Formula & Symmetry & System & Method & Remark & Result & observed \\
\hline
InAuI4 & I-4 & - & hybrid DFT (HSE06) & - & calculated smallest direct gap 2.620 eV & - \\
La5In & P4/mmm & - & PBEsol+SOC & - & density of states within about 0.2 eV of the Fermi level 1.386 states/eV per atom & - \\
ZnAgRuV & F-43m & - & HSEsol & - & volume 14.2 Å³/atom & - \\
Al5GaN5P & R3 & - & DFT (LDA) & - & volume 11.7 Å³/atom & - \\
Cu2BaO2 & I41/amd & at 3 GPa & hybrid DFT (HSE06) & - & calculated smallest direct gap 2.720 eV & - \\
ZnVTi2 & P4/mmm & - & HISS+SOC & - & density of states within about 0.2 eV of the Fermi level 0.674 states/eV per atom; mean Fermi velocity 3.487 10⁵ m/s & - \\
AlScNAs & R3m & cell parameters taken from GaAlNAs & HISS & doubtful & calculated smallest direct gap 0.463 eV & - \\
BaSi6N8O & Imm2 & at 3 GPa & hybrid DFT (HSE06) & - & calculated band gap 5.59 eV & - \\
CdS & P63mc & at 1.5 GPa & DFT (PBEsol) & - & lattice constant a 4.088 Å; lattice constant c 53.37 Å; density 4.970 g/cm³; mean distance to the nearest neighbour 2.503 Å; shortest distance from S to its first shell of neighbours 2.502 Å; longest distance from S to its first shell of neighbours 2.503 Å & CdS (hexagonal, P63mc) at ambient pressure: density = 4.826 g/cm³ (single crystal, 298 K) \\
LaH2I & R-3m & - & DFT (LDA) & - & lowest optical phonon at the zone centre (negative if imaginary) 35.68 cm⁻¹ & - \\
Ge3Si & R-3m & - & hybrid DFT (HSE06) & - & calculated band gap 0.94 eV & - \\
ordered In0.2Ga0.8N & I-4m2 & - & SevenNet-l3i5 (machine-learned potential) & - & shear modulus (Hill average) 79.03 GPa; Young's modulus (Hill average) 204.1 GPa; elastic constant C11 298.0 GPa; elastic constant C12 57.89 GPa; elastic constant C13 132.9 GPa; elastic constant C33 224.1 GPa & - \\
In2AuPd & P-3m1 & - & DFT (r2SCAN) & - & lowest optical phonon at the zone centre (negative if imaginary) 88.55 cm⁻¹ & - \\
KNaS & Pnma & - & PET-OMAD-S (machine-learned potential) & without LO-TO splitting & highest zone-center phonon frequency 332 cm-1 & - \\
AuPtNb2 & P4/mmm & - & hybrid DFT (HSE06) & - & volume 16.6 Å³/atom & - \\
YScIn2N4 & P4mm & - & MS2 & - & calculated smallest direct gap 0.975 eV & - \\